Simulation summary

## Zn2Ge2PAs3 [C2]
r2SCAN results
mean separation ⟨d⟩ between germanium and its 4 closest neighbors: 2.415 Å

## ordered MgSn0.5Ge0.5N2 [Pc]
r2SCAN results
mean separation ⟨d⟩ between germanium and its 4 closest neighbors: 1.870 Å
mean separation ⟨d⟩ between tin and its 4 closest neighbors: 2.064 Å

## ordered Sn0.5Ge0.5Si4C [Cm]
r2SCAN results
mean separation ⟨d⟩ between germanium and its 4 closest neighbors: 2.336 Å
mean separation ⟨d⟩ between tin and its 4 closest neighbors: 2.471 Å

## Zr4Pt4PbGeSn2 [Cm]
r2SCAN results
mean separation ⟨d⟩ between germanium and its 4 closest neighbors: 2.689 Å
mean separation ⟨d⟩ between lead and its 4 closest neighbors: 2.809 Å

## ordered GaSi0.25Ge0.75Te [Cm]
r2SCAN+rVV10 results
mean separation ⟨d⟩ between germanium and its 4 closest neighbors: 2.452 Å
mean separation ⟨d⟩ between silicon and its 4 closest neighbors: 2.422 Å

## Zn3SiGe2P6 [C2]
HSE06 results
mean separation ⟨d⟩ between germanium and its 4 closest neighbors: 2.355 Å
mean separation ⟨d⟩ between silicon and its 4 closest neighbors: 2.277 Å

## thortveitite-type scandium pyrogermanate [C2/m]
r2SCAN results
mean separation ⟨d⟩ between germanium and its 4 closest neighbors: 1.751 Å

## AlGeTe3 [C2/m]
r2SCAN+rVV10 results
mean separation ⟨d⟩ between germanium and its 4 closest neighbors: 2.533 Å